[HSE06] monoclinic Sn4Ge4SeSTe6 (space group Pm), biaxial ε_∥ = +2%, (001) plane: lattice constant a = 7.491 Å, lattice constant b = 4.327 Å, lattice constant c = 14.22 Å, density = 6.022 g/cm³, mean distance to the nearest neighbour = 2.807 Å, shortest distance from Sn to its first shell of neighbours = 2.770 Å
[GLLB-SC] trigonal GeP4S7 (space group P-3m1): computed band gap = 0.55 eV
[PBEsol+DMFT] tetragonal Ta4FeP (space group P4/mcc), biaxial ε_∥ = -2.4%, (001) plane: largest lasting moment of a d shell in the paramagnet = 0.141 μB, largest instantaneous moment of a d shell = 1.702 μB, mass enhancement of the quasiparticles = 1.061
[vdW-DF-cx] monoclinic K4IrS4 (space group C2/m) (remark: not the ground state): computed band gap = 0.00 eV
[SevenNet-l3i5 (machine-learned potential)] RhNiCu2Al4 (space group Immm): shear modulus (Hill average) = 26.25 GPa, Young's modulus (Hill average) = 74.10 GPa, highest zone-centre vibration of the computed cell = 356.9 cm⁻¹, energy relative to the Amm2 order = -0.394 meV/atom, Poisson's ratio (Hill average) = 0.411, longitudinal speed of sound in a polycrystal = 5.258 km/s
[TM] tetragonal Sr2ZrRuO6 (space group I4/m): magnetic moment = 0.20 μB per atom
[r²SCAN+D3(BJ)] trigonal W3S2Se2Te2 (space group P3m1), biaxial ε_∥ = -2%, (0001) plane: volume = 21.0 Å³ per atom
[TM] cubic barium bismuthate (space group Pm-3m): density of states within about 0.2 eV of the Fermi level = 0.162 states/eV per atom
[LDA] NbIr2Co (space group Cmcm): density of states within about 0.2 eV of the Fermi level = 0.563 states/eV per atom
[optB88-vdW] tetragonal Au2InBi3 (space group P4/mmm): formation energy = 0.11 eV per atom
[PET-OMat-S (machine-learned potential)] orthorhombic Zr2TaMoGe2 (space group Pmc21): bulk modulus = 157 GPa
[r2SCAN] hexagonal Hf3Co2Ga3 (space group P-62m), constrained to the Ti3Co2Ga3 lattice: mean distance to the nearest neighbour = 2.536 Å, mean distance from the Hf site to its 12 nearest neighbours = 2.730 Å
[HSE06] hexagonal HfTiP (space group P-62m), under uniaxial strain of +1% in the [11-20] direction: computed band gap = 0.00 eV
[MACE-MPA-0 (machine-learned potential)] tetragonal ZrPd5Zn (space group P4/mmm): shear modulus (Hill average) = 49.40 GPa, Young's modulus (Hill average) = 132.3 GPa, elastic constant C11 = 199.8 GPa, elastic constant C12 = 115.5 GPa, elastic constant C13 = 113.0 GPa, elastic constant C33 = 158.8 GPa
[HSE06] trigonal Ni4Cu5Al3 (space group P3m1): density of states within about 0.4 eV of the Fermi level = 0.321 states/eV per atom
[rVV10] C12H12Cl4AgN2 (space group P-1) (remark: doubtful: a missing or small moment may come from starting with too little spin, or none): formation energy = -0.25 eV per atom
[GFN1-xTB (tight binding)] tetragonal ordered InP0.8Sb0.2 (space group I-4m2), under uniaxial strain of +1.5% in the [001] direction: volume = 28.0 Å³ per atom
[PBEsol+D3] monoclinic SBr3 (space group Cm): hole mass (harmonic mean over directions) = 3.380 m_e
[MACE-MPA-0 (machine-learned potential)] hexagonal Zr4HfSiN2 (space group P-6m2): volume = 16.8 Å³ per atom
[PET-MAD-S 1.6 (machine-learned potential)] monoclinic Li2HgSnS2Te2 (space group C2), +3.6% shear, axes [010] and [001]: energy relative to the unstrained cell = 2.144 meV/atom, shear stress = 0.701 GPa
[CAM-B3LYP] orthorhombic PbAl2SnO6 (space group Amm2): onset of strong absorption (10 per μm) = 5.709 eV, reflectance at 589 nm = 9.927 %, refractive index at 589 nm = 1.920, extinction coefficient at 589 nm = 0.000, refractive index at 193 nm = 2.316, extinction coefficient at 193 nm = 0.270
[HSE06] Heusler MnCo2Sn, +3% axial strain along [110] at fixed cross-section (remark: doubtful: the cells may be in different spin or electronic states, so their differences needn't come from the stated change): density of states within about 0.2 eV of the Fermi level = 0.471 states/eV per atom, spin polarisation near the Fermi level = -42.88 %, largest spin moment on one atom = 3.844 μB; vs observed: unstrained MnCo2Sn (L2_1, Fm-3m): ordered moment = 3.6 μB (for Mn)
[r2SCAN] tetragonal MnAu3 (space group I4/mmm) (remark: not the ground state): formation energy = -0.21 eV per atom
[PET-OMat-S (machine-learned potential)] trigonal BaMoBiO6 (space group P312): elastic constant C44 = 25.65 GPa, Poisson's ratio (Hill average) = 0.343, longitudinal speed of sound in a polycrystal = 4.272 km/s, transverse speed of sound in a polycrystal = 2.088 km/s, elastic Debye temperature = 269.3 K